Computed values

[PET-MAD-S 1.6 (machine-learned potential)] Sr2PbS3 [#164]: incompressibility = 53 GPa
[SevenNet-0+D3(BJ) (machine-learned potential)] ScBi2SbSe2Te4 [#6]: incompressibility = 35 GPa
[DFT (PBEsol)] Sn3Ge2C [#119]: incompressibility = 67 GPa
[r2SCAN meta-GGA] TiCuAl2 [#123]: incompressibility = 126 GPa
[GFN1-xTB (tight binding)] Ga6P3SbAs2 [#8]: incompressibility = 62 GPa
[DFT (PBEsol)] Sc2TaRu3Si3 [#38]: incompressibility = 199 GPa
[DFT-LDA] ordered Cs1.5Rb0.5S [#115]: incompressibility = 21 GPa
[MACE-MPA-0 (machine-learned potential)] YPdGe2 [#166]: incompressibility = 106 GPa
[PET-MAD-S 1.6 (machine-learned potential)] K2Li2SSe [#99]: incompressibility = 27 GPa
[PET-OMAD-S (machine-learned potential)] CaRuAl2 [#123]: incompressibility = 87 GPa
[DFT (PBEsol)] ZnHgSeTe [#156]: incompressibility = 49 GPa
[DFT (PBEsol)] AuAg4Sn [#12]: incompressibility = 113 GPa
[PET-MAD-S 1.6 (machine-learned potential)] ordered Sn0.5Ge0.4Si0.1 [#44]: incompressibility = 51 GPa
[PET-OMat-S (machine-learned potential)] LaIr3Pt2 [P6/mmm]: incompressibility = 199 GPa
[PET-OMAD-S (machine-learned potential)] Mg3RhCd2 [#123]: incompressibility = 66 GPa
[MACE-MPA-0 (machine-learned potential)] AuAg2In [#139]: incompressibility = 86 GPa